## ErTmGeI2 (No. 160)
r2SCAN+rVV10 results
heat of formation: -1.41 eV per atom

## YMo2SbO9 (No. 15), V_O, 8f lattice site located at 0.08, 0.01, 0.9
r2SCAN with HSE06 band edges results
ZPL (h⁺ capture at q = +1): 2.31 eV
reorganization energy for hole capture by the q = +1 defect: 1.37 eV
average phonon energy for hole capture in charge state +1: 57 meV
classical activation barrier to radiationless hole capture at a centre of charge +1: 0.16 eV
PL peak position for radiative hole capture by the +1 charge state: 0.93 eV
emission FWHM at room temperature for hole capture in charge state +1: 0.74 eV

## Sr2Cu6P5 (No. 139), (001) slab, a half-occupied layer of Sr termination above P
DFT-r2SCAN results
averaged surface energy E_surf: 0.84 J/m2
isotropic part of the mean tensile surface stress: 2.6 N/m

## Zn2GaPN4 (No. 82), (110) slab, a half-occupied layer of ZnGa termination above N
DFT-r2SCAN results
position of filled surface states above the valence band edge: 0.56 eV
lowest empty surface level below the bottom of the conduction band: 0.93 eV
direction-averaged surface stress (tensile positive): 0.0 N/m

## ZnTe (No. 216), N_Te–N_Te
DFT-HSE06 results
remark: a lower state of N_Te–N_Te(-1) may be missing
metastable (1-/2-) level relative to the valence band maximum: 0.54 eV
metastable (1-/2-) level's depth below the conduction band minimum: 1.70 eV

## thortveitite (Sc2Si2O7), N_O, Wyckoff position 4i (0.39, 0, 0.72), at the chemical potential limit that most favours the defect
r2SCAN with HSE06 band edges results
remark: further charges may be stable
E_form at the VBM (q = +3): -1.83 eV
E_form at the VBM (q = +2): -0.59 eV
E_form at the VBM (q = +1): 0.75 eV
E_form at the VBM (q = 0): 2.29 eV
E_form at the VBM (q = -1): 5.25 eV

## BaSeF6 (No. 166), (10-10) slab, F termination above 2 F and BaSe, from the bulk band edges
DFT-HSE06 results
conduction band minimum below the vacuum level: 1.98 eV

## CaSc2O4 (No. 63), Ca_Sc
r2SCAN with HSE06 band edges results
remark: further charges may be stable
FWHM at room temperature of the luminescence from electron capture by a centre of charge 0: 0.63 eV

## TiMnIrGe (F-43m), (110) surface, ending in TiMnIrGe over TiMnIrGe, from the bulk band edges
DFT-r2SCAN results
conduction band minimum below the vacuum level: 3.75 eV

## Ba3RuO7 (No. 127), (101) slab, BaO termination above O
DFT-r2SCAN results
change in distance of the outermost O atoms from the slab midplane on relaxation: 0.33 Å
change in distance of the outermost Ba atoms from the slab midplane on relaxation: -0.12 Å

## CrTa2O6 (P42/mnm)
r2SCAN+U results
DOS(E_F) (with SOC): 0.23 per eV per atom

## chalcopyrite BeSiAs2, As_Si
r2SCAN with HSE06 band edges results
ZPL (h⁺ capture at q = 0): 1.06 eV
reorganization energy for hole capture by the q = 0 defect: 0.13 eV
average phonon energy for hole capture in charge state 0: 36 meV
lower bound on the Huang–Rhys factor S for hole capture in charge state 0: 3.6
classical activation barrier to radiationless hole capture at a centre of charge 0: 1.65 eV
PL peak position for radiative hole capture by the 0 charge state: 0.93 eV

## Ga(IO3)3 (No. 173), (10-10) slab, O termination above O, I and O
DFT-r2SCAN results
change in distance of the outermost O atoms from the slab midplane on relaxation: 0.31 Å

## Ca5Ga2Sb6 (No. 55), (010) slab, a half-occupied layer of Ca termination above Ca and Sb, from the bulk band edges
DFT-HSE06 results
conduction band minimum below the vacuum level: 2.79 eV

## MoC0.233P0.767 (No. 187), random solid solution
DFT-r2SCAN results
mean nearest-neighbour Mo–C distance: 2.31 Å
mean nearest-neighbour Mo–P distance: 2.43 Å

## MnV2O6 (No. 15), (100) slab, O termination above O, V and O
r2SCAN+U results
surface formation energy: 0.57 J/m2

## wurtzite ZnO, Al_Zn–Si_Zn
DFT-HSE06 results
binding energy (positive = bound) for E_F at the VBM: -1.16 eV
binding energy (positive = bound) for E_F at midgap: -1.16 eV
binding energy (positive = bound) for E_F at the CBM: -1.16 eV
binding energy (positive = bound) for neutral defects: -1.16 eV

## Ba2Ti4O9F2 (C2/m), O on F's site, in the growth that favours it most
r2SCAN with HSE06 band edges results
remark: further charges may be stable
formation energy with the Fermi level at midgap: 1.13 eV

## BaLa2O4 (No. 227), Pr_La, at the chemical potential limit most favorable to the defect
r2SCAN with HSE06 band edges results
E_form at the VBM (q = 0): 0.03 eV

## Ca3Cu2Zn2As4 (P-3m1), (01-13) surface, ending in Zn over As
DFT-r2SCAN results
lowest empty surface level below the bottom of the conduction band: 0.18 eV
direction-averaged surface stress (tensile positive): 0.2 N/m

## ordered Sr0.5Ca0.5Se (No. 166), (10-14) slab, SrCaSe2 termination above SrCaSe2
r2SCAN+rVV10 results
direction-averaged surface stress (tensile positive): 0.9 N/m

## Sc2Ru5GaSi2 (No. 127), dilute-limit As incorporation
DFT-r2SCAN results
remark: it replaces Ga
dissolution enthalpy under solute-saturated conditions: 0.91 eV
change in volume on solute incorporation: -0.5 Å³ per solute atom

## Y4AuAl12 (No. 229), (110) slab, 2 Al termination above Y2Al2
DFT-r2SCAN results
vacuum work function: 3.92 eV

## Ga-I, (100) slab, Ga termination above Ga
DFT-r2SCAN results
direction-averaged surface stress (tensile positive): 0.9 N/m

## double perovskite Sr2InTaO6, (001) slab, 2 O termination above InTa, from the bulk band edges
DFT-HSE06 results
conduction band minimum below the vacuum level: 1.09 eV

## Au2Ga2Sn (No. 194), (10-11) slab, Ga termination above GaSn
DFT-r2SCAN results
direction-averaged surface stress (tensile positive): 0.3 N/m

## quartz (SiO2) (No. 154), B_Si, at the chemical potential limit most favorable to the defect
r2SCAN with HSE06 band edges results
remark: further charges may be stable
E_form at the VBM (q = +2): 1.90 eV
E_form at the VBM (q = 0): 1.67 eV
E_form at the VBM (q = -1): 4.59 eV

## NbMoO4 (Cmmm), (111) surface, ending in 2 O over NbMo
r2SCAN+U results
direction-averaged surface stress (tensile positive): 1.0 N/m

## Te2SO7 (Pmn21), (100) surface, ending in O over Te
r2SCAN+rVV10 results
surface formation energy: 0.76 J/m2

## C10H12CdN4O4 (No. 2), V_O, Wyckoff position 2i (0.13, 0.29, 0.89)
r2SCAN+rVV10 with HSE06 band edges results
number of singly occupied orbitals in the +2 charge state: 0.00
number of singly occupied orbitals in the 0 charge state: 0.00
number of singly occupied orbitals in the -1 charge state: 1

## BaRhGe (No. 129)
r2SCAN+rVV10 results
E_exfol: 39.7 meV/Å²
E_exf: 116 meV/atom
Fermi-level DOS of the isolated layer: 0.72 per eV per atom
monolayer work function: 2.72 eV
net magnetic moment of the monolayer: 0.51 μB per formula unit

## α-PbO, Tl_Pb
DFT-HSE06 results
remark: further charges may be stable
(1+/0) level relative to the valence band maximum: 0.17 eV
(1+/0) level's depth below the conduction band minimum: 1.79 eV
(0/1-) level relative to the valence band maximum: 0.37 eV
(0/1-) level's depth below the conduction band minimum: 1.59 eV